| Crystal | Symmetry | Case | Method | Remark | Result |
|---|---|---|---|---|---|
| Sc<sub>4</sub>S<sub>3</sub>Se<sub>3</sub> | - | neutral V<sub>S</sub> defect (3-fold site) in a sheet, 20-atom supercell | DFT-PBE | doubtful: the moment doesn't fit the electron count, so bands are partly filled on this k-mesh | total spin magnetic moment of the cell 1.247 μ_B; maximum local spin moment 0.208 μ_B |
| Ge<sub>3</sub>Si<sub>3</sub>N<sub>8</sub> | P-6 | C<sub>N</sub> defect (next to 3 Si), x_C = 6.25% | DFT-PBEsol | - | total spin magnetic moment of the cell 0.999 μ_B; maximum local spin moment 0.353 μ_B |
| CsGaS<sub>2</sub>-mC16 | - | neutral V<sub>Cs</sub> defect, 32-atom supercell | r2SCAN+D4 | - | total spin magnetic moment of the cell 0.978 μ_B; maximum local spin moment 0.066 μ_B |
| BeSe | P6<sub>3</sub>mc | neutral V<sub>Be</sub> defect, (0001)-oriented, in-plane biaxial strain of -3%, supercell size 36 atoms | DFT-PBEsol | doubtful | total spin magnetic moment of the cell 0.160 μ_B; maximum local spin moment 0.022 μ_B |
| MgZnTe<sub>2</sub> | P3m1 | As<sub>Te</sub> defect (site 5 of 6), x_As = 16.7% | hybrid DFT (HSE06) | doubtful | total spin magnetic moment of the cell 0.000 μ_B; maximum local spin moment 0.000 μ_B |
| WMoSe<sub>4</sub> | P-6m2 | Fe<sub>Mo</sub> defect, biaxial ε<sub>∥</sub> = -1.6% on (0001), doping level 1/4 | PBE+D3(BJ) | - | total spin magnetic moment of the cell 2 μ_B; maximum local spin moment 1.877 μ_B |
| InAlPAs | R3m | neutral As<sub>i</sub> defect, 28-atom supercell | DFT-PBE | - | total spin magnetic moment of the cell 0.958 μ_B; maximum local spin moment 0.147 μ_B |
| BaI<sub>2</sub> | P31m | neutral V<sub>I</sub> defect (4-fold site), 27-atom supercell | DFT-PBE | - | total spin magnetic moment of the cell 1 μ_B; maximum local spin moment 0.025 μ_B |
| schafarzikite-type ZnSb<sub>2</sub>O<sub>4</sub> | - | Pb<sub>Sb</sub> defect, 1 of 8 replaced | MS2 | doubtful | total spin magnetic moment of the cell 1 μ_B |
| CoNiIn2 | P4/mmm | Al substituting for Ni, 12.5% Al | DFT (LDA) | doubtful | total spin magnetic moment of the cell 3.719 μ_B |
| Ga<sub>6</sub>Se<sub>5</sub>S | - | As<sub>Se</sub> defect (site 5 of 5) in a sheet, 1 of 15 replaced | PBE+D3(BJ) | - | total spin magnetic moment of the cell 1 μ_B; maximum local spin moment 0.173 μ_B |
| CuPt-ordered Ga<sub>2</sub>PAs | - | neutral V<sub>Ga</sub> defect (next to 3 As and 1 P), 28-atom supercell | rSCAN | doubtful: the moment doesn't fit the electron count, so bands are partly filled on this k-mesh | total spin magnetic moment of the cell 1.111 μ_B; maximum local spin moment 0.184 μ_B |
| MnSe | R-3m | Cl<sub>Se</sub> defect, 1 of 14 replaced | DFT-PBEsol | doubtful | total spin magnetic moment of the cell 0.003 μ_B; maximum local spin moment 4.051 μ_B |
| GaAlO<sub>3</sub> | Cm | neutral V<sub>Ga</sub> defect (6-fold site), 30-atom supercell | DFT (r2SCAN) | - | total spin magnetic moment of the cell 3 μ_B; maximum local spin moment 0.625 μ_B |
| ScSbS3 | - | Pb substituting for Sc in a sheet, 14.3% Pb | DFT-PBEsol | doubtful | total spin magnetic moment of the cell 0.993 μ_B |
| Ga<sub>2</sub>SeS | P3m1 | As<sub>S</sub> defect (site 4 of 4), 1 of 12 replaced | DFT (LDA) | doubtful | total spin magnetic moment of the cell 0.000 μ_B; maximum local spin moment 0.000 μ_B |
| Sr<sub>2</sub>MnO<sub>4</sub> | I4/mmm | neutral V<sub>Mn</sub> defect, 28-atom supercell | DFT-PBE | doubtful | total spin magnetic moment of the cell 0.219 μ_B; maximum local spin moment 2.281 μ_B |
| InAlAs2 | Ima2 | neutral Al-on-As antisite (next to 1 Al and 3 In), 32-atom cell | DFT-PBE | doubtful: the moment doesn't fit the electron count, so bands are partly filled on this k-mesh | total spin magnetic moment of the cell 0.563 μ_B; maximum local spin moment 0.059 μ_B |
| Li<sub>2</sub>MnV<sub>3</sub>O<sub>8</sub> | R3 | neutral v<sub>O</sub> defect (next to 1 Mn and 3 V), 28-atom supercell | DFT (r2SCAN) | - | total spin magnetic moment of the cell 16 μ_B; maximum local spin moment 4.345 μ_B |
| CaSrF<sub>4</sub> | R-3m | Lu<sub>Ca</sub> defect, 1 of 4 replaced | PW91 | doubtful | total spin magnetic moment of the cell 0.095 μ_B; maximum local spin moment 0.005 μ_B |
| LaYNb<sub>2</sub>O<sub>8</sub> | C2 | H<sub>O</sub> defect (site 1 of 4), x_H = 6.25% | revPBE | doubtful | total spin magnetic moment of the cell 1 μ_B; maximum local spin moment 0.240 μ_B |
| BaMnO3 | Pm-3m | neutral Ba vacancy, 40-atom cell | DFT (r2SCAN) | - | total spin magnetic moment of the cell 2 μ_B; maximum local spin moment 2.332 μ_B |
| BaMn<sub>2</sub>Sb<sub>2</sub> | I4/mmm | neutral H<sub>i</sub> defect, 25-atom supercell | DFT-PBEsol | - | total spin magnetic moment of the cell 0.926 μ_B; maximum local spin moment 3.494 μ_B |
| LiZnP | F-43m | neutral Li vacancy, 24-atom cell | DFT (r2SCAN) | doubtful | total spin magnetic moment of the cell 0.406 μ_B; maximum local spin moment 0.032 μ_B |
| HfTiO<sub>4</sub> | Pmc2<sub>1</sub> | Ta<sub>Hf</sub> defect, 1 of 4 replaced | DFT (LDA) | doubtful: the moment doesn't fit the electron count, so bands are partly filled on this k-mesh | total spin magnetic moment of the cell 0.764 μ_B; maximum local spin moment 0.170 μ_B |
| In<sub>5</sub>GaN<sub>6</sub> | P3m1 | neutral V<sub>In</sub> defect (site 2 of 5), 36-atom supercell | DFT-PBEsol | - | total spin magnetic moment of the cell 3 μ_B; maximum local spin moment 0.567 μ_B |
| Mn<sub>5</sub>O<sub>8</sub> | C2/m | neutral O<sub>i</sub> defect, 26-atom supercell | DFT (r2SCAN) | doubtful: this method may have relaxed the cell to another structure than the given one | total spin magnetic moment of the cell 2 μ_B; maximum local spin moment 3.799 μ_B |
| GaAlN<sub>2</sub> | Pmc2<sub>1</sub> | neutral V<sub>N</sub> defect (site 1 of 2), 32-atom supercell | PW91 | - | total spin magnetic moment of the cell 0.999 μ_B; maximum local spin moment 0.121 μ_B |
| GaAl2N3 | Cm | Hg substituting for Ga (site 1 of 2), 1 in 6 | PBEsol+D3(BJ) | doubtful: a missing or small moment may come from starting with too little spin, or none | total spin magnetic moment of the cell 0.000 μ_B; maximum local spin moment 0.000 μ_B |
| CdHgS2 | P3m1 | P substituting for S (next to 1 Cd and 3 Hg), 1 in 18 | PW91 | doubtful | total spin magnetic moment of the cell 0.449 μ_B; maximum local spin moment 0.047 μ_B |
| wurtzite SiC | - | neutral V<sub>C</sub> defect, (0001)-oriented, in-plane biaxial strain of -0.75%, supercell size 48 atoms | DFT (LDA) | - | total spin magnetic moment of the cell 0.051 μ_B; maximum local spin moment 0.012 μ_B |
| wurtzite ZnSe | P6<sub>3</sub>mc | neutral Zn<sub>Se</sub> defect, 36-atom supercell | DFT-PBE | doubtful | total spin magnetic moment of the cell 0.477 μ_B; maximum local spin moment 0.088 μ_B |